DFT results

Task: estimate the DD-PBE0 on HSE06 geometries result for the Ti_Al–Ge_Al complex in wurtzite AlN (charge +1, spin 1/2, about Cs symmetry, nucleus: Al with 4 N at 1.87 to 1.90 Å, 2.97 Å from the atom with the most spin, mean of 2 alike).
Answer: ²⁷Al quadrupolar coupling constant 3.46 MHz and atomic spin population (Voronoi partitioning) 0.003 electrons

Q: What does DD-PBE0 on HSE06 geometries give for the Ni_Al defect in corundum (Al2O3) (charge -1, spin 1, about C3 symmetry, nucleus: Al with 6 O at 1.82 to 1.98 Å, 3.52 Å from the atom with the most spin, mean of 3 alike)?
A: The ²⁷Al quadrupolar coupling constant is -3.53 MHz and the atomic spin population (Voronoi partitioning) is 0.001 electrons.